First-principles data

AlB2-type zirconium diboride by r2SCAN meta-GGA -> electronic density of states near the Fermi level (within about 0.2 eV) 0.104 states/eV per atom
Mo3Co2Cu3 (space group R32, No. 155), constrained to the Mo3Ir2Cu3 lattice by optB88-vdW -> total magnetic moment per atom 0.13 Bohr magnetons per atom
Nb3S2 (space group I4/mmm, No. 139) by GFN1-xTB (tight binding) (remark: doubtful: it relaxed to a cell whose proportions differ from the given one's by over 8%) -> second-order elastic constant C33 127.8 GPa, second-order elastic constant C44 40.67 GPa, ν (Hill average) 0.278
Sn8GePb7 (space group P-4, No. 81), (110) plane strained biaxially by -1.6% by DFT (PBEsol) -> V/N 36.1 A^3/atom
vacancy-ordered double perovskite cesium hexachloroplatinate, under uniaxial strain of +1.6% in the [110] direction by DFT (PBEsol) (remark: doubtful) -> m_h* (harmonic average over directions) 3.238 mₑ
TiTaNb3 (space group Fmm2, No. 42) by MACE-MPA-0 (machine-learned potential) -> VRH shear modulus G 16.09 GPa, Hill Young's modulus E_H 46.60 GPa, ν (Hill average) 0.448, speed of sound (longitudinal, polycrystalline) 4.262 km/s, transverse sound velocity v_t of the polycrystalline aggregate 1.312 km/s, Debye temperature derived from elastic moduli 169.7 K
LiCuGa2Se2S2 (space group C2, No. 5) by PBEsol+D3 -> formation energy from the elements -0.83 eV atom⁻¹
TiO (space group P-62m) by MACE-MPA-0 (machine-learned potential) -> second-order elastic constant C44 73.04 GPa, ν (Hill average) 0.340, speed of sound (longitudinal, polycrystalline) 7.192 km/s, transverse sound velocity v_t of the polycrystalline aggregate 3.538 km/s, Debye temperature derived from elastic moduli 543.6 K [measured: TiO (phase not stated): Debye temperature = 410 K]